Calculated properties

monoclinic sodium strontium palladium oxide (Na₃Sr₂PdO₆) (C2/m, No. 12)
functional: DFT (r2SCAN)
plasma energy ħω_p: 0.96 eV
root mean square (RMS) electron velocity on the Fermi surface: 0.96 ×10⁵ m/s
ρλ: 56.6 ×10⁻¹⁶ Ω m²
smallest principal plasma frequency: 0.67 eV
Drude plasma energy (maximum over directions): 1.36 eV
resistivity–mean free path product along the best axis: 31.3 ×10⁻¹⁶ Ω m²

monoclinic calcium indium silicide (Ca₃In₂Si₄) (C2/m, No. 12)
functional: DFT (r2SCAN)
plasma energy ħω_p: 1.98 eV
root mean square (RMS) electron velocity on the Fermi surface: 4.47 ×10⁵ m/s
ρλ: 61.5 ×10⁻¹⁶ Ω m²
smallest principal plasma frequency: 1.10 eV
Drude plasma energy (maximum over directions): 2.48 eV
resistivity–mean free path product along the best axis: 43.1 ×10⁻¹⁶ Ω m²

YNi5Zn7 (Imm2)
functional: DFT (r2SCAN)
plasma energy ħω_p: 4.44 eV
root mean square (RMS) electron velocity on the Fermi surface: 4.76 ×10⁵ m/s
ρλ: 12.9 ×10⁻¹⁶ Ω m²
smallest principal plasma frequency: 3.09 eV
Drude plasma energy (maximum over directions): 5.89 eV
resistivity–mean free path product along the best axis: 7.81 ×10⁻¹⁶ Ω m²

hexagonal intermetallic Lu₂CoAl₃ (P6₃/mmc, No. 194)
functional: DFT (r2SCAN)
plasma energy ħω_p: 2.40 eV
root mean square (RMS) electron velocity on the Fermi surface: 3.07 ×10⁵ m/s
ρλ: 28.3 ×10⁻¹⁶ Ω m²
smallest principal plasma frequency: 2.36 eV
Drude plasma energy (maximum over directions): 2.43 eV
resistivity–mean free path product along the best axis: 27.7 ×10⁻¹⁶ Ω m²

monoclinic Zr₈C₄N₃ (C2/m, No. 12)
functional: DFT (r2SCAN)
plasma energy ħω_p: 3.55 eV
root mean square (RMS) electron velocity on the Fermi surface: 5.17 ×10⁵ m/s
ρλ: 21.9 ×10⁻¹⁶ Ω m²
smallest principal plasma frequency: 3.34 eV
Drude plasma energy (maximum over directions): 3.82 eV
resistivity–mean free path product along the best axis: 19.5 ×10⁻¹⁶ Ω m²

hexagonal intermetallic TbTc₂ (P6₃/mmc, No. 194)
functional: DFT (r2SCAN)
plasma energy ħω_p: 3.79 eV
root mean square (RMS) electron velocity on the Fermi surface: 2.90 ×10⁵ m/s
ρλ: 11.9 ×10⁻¹⁶ Ω m²
smallest principal plasma frequency: 3.41 eV
Drude plasma energy (maximum over directions): 3.97 eV
resistivity–mean free path product along the best axis: 11.0 ×10⁻¹⁶ Ω m²

rhombohedral silver bismuth telluride (AgBiTe₂) (R3̄m, No. 166)
functional: r2SCAN+rVV10
plasma energy ħω_p: 0.39 eV
root mean square (RMS) electron velocity on the Fermi surface: 2.86 ×10⁵ m/s
smallest principal plasma frequency: 0.38 eV
Drude plasma energy (maximum over directions): 0.41 eV
resistivity–mean free path product along the best axis: 913 ×10⁻¹⁶ Ω m²

MgAg6Zn6 (Immm)
functional: DFT (r2SCAN)
plasma energy ħω_p: 5.98 eV
root mean square (RMS) electron velocity on the Fermi surface: 9.17 ×10⁵ m/s
ρλ: 13.3 ×10⁻¹⁶ Ω m²
smallest principal plasma frequency: 5.47 eV
Drude plasma energy (maximum over directions): 6.27 eV
resistivity–mean free path product along the best axis: 12.6 ×10⁻¹⁶ Ω m²